TiAl (titanium aluminide) (space group Pmma), (0 1 0) surface plane, film 13.5 angstroms in thickness by r2SCAN+D3(BJ)-ATM => DOS within ~0.2 eV of E_F 0.972 states/eV per atom
MgNbZn₂ (space group P4/mmm) by DFT-r2SCAN => DOS within ~0.2 eV of E_F 0.291 states/eV per atom, average band velocity magnitude at E_F 5.806 10⁵ m/s
Rh₄Pt₅ (space group I4/mmm) by r2SCAN+D3(BJ)-ATM => DOS within ~0.2 eV of E_F 1.740 states/eV per atom
Sc₅Co (space group C2/m) by r2SCAN+rVV10 => DOS within ~0.2 eV of E_F 1.190 states/eV per atom
MnNi₂(0 0 1) slab (space group I4₁/amd), film 10.8 angstroms in thickness by DFT-HSE06 => DOS within ~0.2 eV of E_F 0.200 states/eV per atom, spin polarization near the Fermi level 11.31 %, largest local spin magnetic moment μ_spin 4.124 Bohr magnetons
Mo₂AlC(11-20) slab (space group R3m), film 7.5 angstroms in thickness by DFT-HSE06 => DOS within ~0.2 eV of E_F 0.484 states/eV per atom
Ta4C2SbAs (space group P-6m2), (11-20) surface, 8.3 Å film by DFT-HSE06 => DOS within ~0.2 eV of E_F 0.405 states/eV per atom
Ca₅Ag(1 0 0) slab (space group C2/m), film 12.1 angstroms in thickness by DFT-PBEsol (remark: doubtful) => DOS within ~0.2 eV of E_F 1.277 states/eV per atom
Ti₄TaRu₅(1 1 0) slab (space group P4/mmm), film 4.3 angstroms in thickness by DFT-HSE06 (remark: doubtful) => DOS within ~0.2 eV of E_F 0.474 states/eV per atom
Ba₃Sr, slab cut parallel to the (001) plane, approx. thickness: 14 Å, orientation: {110} (parent cubic basis) by PBEsol+D3 => DOS within ~0.2 eV of E_F 1.319 states/eV per atom
La4YAu5 (space group P4/mmm), (101) surface, 14.4 Å film by DFT-HSE06 => DOS within ~0.2 eV of E_F 0.585 states/eV per atom
InAu₂SbBi₂(11-20) slab (space group R3m), film 7.1 angstroms in thickness by mBEEF (remark: doubtful) => DOS within ~0.2 eV of E_F 0.411 states/eV per atom
Na2TcI6 (space group R-3), sheet, 3 layers by vdW-DF3-opt1 => DOS within ~0.2 eV of E_F 1.138 states/eV per atom
Ca₃Cu₂Al₇(1 0 0) slab (space group C2/m), film 9.0 angstroms in thickness by DFT (LDA) => DOS within ~0.2 eV of E_F 0.478 states/eV per atom
V₅GaAl₂, slab cut parallel to the (100) plane, thickness ≈ 9 Å, indexed as {110} in the underlying tetragonal cell, Mg substituted for the outermost Al by DFT (LDA) => DOS within ~0.2 eV of E_F 0.928 states/eV per atom
MnFeAl2, (110) film, about 8 Å thick by DFT-HSE06 => DOS within ~0.2 eV of E_F 0.296 states/eV per atom, spin polarization near the Fermi level -10.81 %, largest local spin magnetic moment μ_spin 3.810 Bohr magnetons
Ta₄W₂Mo₃ (space group P-3m1) by DFT-PBEsol => DOS within ~0.2 eV of E_F 0.544 states/eV per atom
In2AlNAs2 (space group P3m1) by DFT-HSE06 => DOS within ~0.2 eV of E_F 0.075 states/eV per atom
Ta₃W, slab cut parallel to the (110) plane, ca. 9 Å thick, outermost tungsten exchanged for vanadium by DFT-HSE06 => DOS within ~0.2 eV of E_F 0.822 states/eV per atom
ZrAg₄, slab cut parallel to the (001) plane, ~14 Å slab cut parallel to {110} of the cubic parent structure, with Cu occupying the outermost Ag sites by DFT-HSE06 => DOS within ~0.2 eV of E_F 0.384 states/eV per atom
RhPt₂Zn₃ (space group P4/mmm) by DFT-PBEsol => DOS within ~0.2 eV of E_F 0.222 states/eV per atom, VRH shear modulus G 48.14 GPa, Hill Young's modulus E_H 133.9 GPa, c11 221.9 GPa, c12 210.8 GPa, c13 176.3 GPa
SrLaPt₂As₂(11-20) slab (space group P-3m1), film 6.4 angstroms in thickness by DFT-PBEsol => DOS within ~0.2 eV of E_F 0.883 states/eV per atom
MgYPt₂(1 1 0) slab (space group P4/mmm), film 9.8 angstroms in thickness by BLYP => DOS within ~0.2 eV of E_F 0.379 states/eV per atom
Nb₄VRu(1 1 0) slab (space group P4/mmm), film 11.2 angstroms in thickness by BLYP (remark: doubtful) => DOS within ~0.2 eV of E_F 1.083 states/eV per atom